First-principles data

- LuInNb$_2$O$_8$ [Cm, No. 8]: SevenNet-0 (machine-learned potential) formation energy from the elements -2.65 eV atom⁻¹
- In$_2$Ga$_5$P$_4$As$_3$ [Cm, No. 8]: PET-OMAD-S (machine-learned potential) formation energy from the elements -0.30 eV atom⁻¹
- V$_4$Mn$_5$Os [Cmmm, No. 65]: DFT-PBEsol formation energy from the elements -0.19 eV atom⁻¹
- SrTl$_2$O$_2$ [R$\bar{3}$m, No. 166]: rev-vdW-DF2 formation energy from the elements -1.64 eV atom⁻¹
- Na$_4$Be$_4$As$_3$P [Imm2, No. 44]: DFT-HSE06 formation energy from the elements -0.50 eV atom⁻¹
- NaNS$_3$ [R$\bar{3}$c, No. 167]: DFT-PBEsol formation energy from the elements 0.03 eV atom⁻¹
- GaAl$_5$Sb$_5$As [Cm, No. 8]: optB88-vdW formation energy from the elements -0.31 eV atom⁻¹
- Al$_5$P$_2$As$_2$Bi [R3m, No. 160]: rVV10 formation energy from the elements -0.38 eV atom⁻¹
- NbPt$_2$ [I4/mmm, No. 139]: PET-OMat-S (machine-learned potential) formation energy from the elements -0.66 eV atom⁻¹
- Ag$_2$CrO$_2$ [P$\bar{3}$m1, No. 164]: DFT-r2SCAN formation energy from the elements -1.33 eV atom⁻¹
- Ga$_2$AlSb$_3$ [P31m, No. 157]: DFT-r2SCAN formation energy from the elements -0.23 eV atom⁻¹
- In$_3$AlSb$_2$As$_2$ [Pmm2, No. 25]: DFT-r2SCAN formation energy from the elements -0.32 eV atom⁻¹
- CsRbLi$_2$Se$_2$ [P4mm, No. 99]: r²SCAN+D3(BJ)-ATM formation energy from the elements -1.41 eV atom⁻¹
- In$_2$Ga$_2$PAs$_3$ [Pmm2, No. 25]: PBEsol+D3(BJ) formation energy from the elements -0.19 eV atom⁻¹
- Al$_4$Se$_3$S$_3$ [P1, No. 1]: SOGGA formation energy from the elements -0.86 eV atom⁻¹
- As$_3$GaN$_4$ [P3m1, No. 156]: DFT-HSE06 (remark: doubtful: it includes the strain energy of another functional's geometry) formation energy from the elements 0.82 eV atom⁻¹